- K₂AgBS₃ [P1̄]: r²SCAN+rVV10 density 2.83 g cm⁻³, cohesive energy Ec 3.85 eV/atom
- K₂Fe₂GeAs₄ [P4₂/mcm]: r²SCAN density 4.18 g cm⁻³, cohesive energy Ec 3.18 eV/atom
- Pt₂SeBr₂ [I4₁/amd]: r²SCAN+rVV10 density 6.28 g cm⁻³, energy relative to competing phases 148 meV/atom, cohesive energy Ec 3.77 eV/atom
- LuU₂N₃ [I4/mmm]: r²SCAN density 13.53 g cm⁻³, energy relative to competing phases 19 meV/atom, cohesive energy Ec 6.62 eV/atom, N(EF) 0.71 per eV per atom
- Ag₂HgSnTe₄ [I4̄]: r²SCAN+rVV10 density 6.51 g cm⁻³, energy relative to competing phases 16 meV/atom, cohesive energy Ec 2.71 eV/atom
- BaTa₂O₆ [C2/m]: PBE density 6.83 g cm⁻³, energy relative to competing phases 47 meV/atom, cohesive energy Ec 7.07 eV/atom; vs lab value: BaTa2O6 (hexagonal, P6/mmm): density 7.65 g/cm³ (experimental density)
- CsCu2Cl3 [Cmcm]: r²SCAN+rVV10 density 4.15 g cm⁻³, cohesive energy Ec 3.37 eV/atom
- Ba₄OSeI₄ [I222]: r²SCAN density 4.52 g cm⁻³, energy relative to competing phases 103 meV/atom, cohesive energy Ec 4.11 eV/atom